First-principles data

HSE06 predicts that orthorhombic Cu2Se2SiTe2Zn (space group Fmm2, #42) has a ΔHf of -0.41 eV/atom. LDA gives monoclinic Al2AsGa2Sb3 (space group Cm, #8) a ΔHf of -0.21 eV/atom. HSE06 gives BePbSn2Te4 (space group P2/m) a ΔHf of -0.13 eV/atom. LDA predicts that monoclinic CrFeMn2Zr2 (space group C2/m, #12) (remark: doubtful: it includes the strain energy of another functional's geometry) has a ΔHf of -0.01 eV/atom.